Calculated properties

AsSeCl (P2$_{1}$/m, #11) was studied in r²SCAN+D3(BJ), where its lattice parameter a equals 6.161 Å, its cell parameter along the b axis equals 3.724 Å, its cell length c equals 6.437 Å, its calculated density equals 4.258 g/cm³, its average nearest-neighbor distance equals 2.553 Å and its lattice parameter β (conventional cell) equals 90.52 degrees.
Within rVV10, TiZrTaSe$_{6}$ (P3m1, #156) (+1.5% biaxial strain in the (0001) plane, other dimensions held) is found to have a lowest Γ-point phonon frequency excluding acoustic modes (imaginary reported as negative) of 19.89 cm^-1.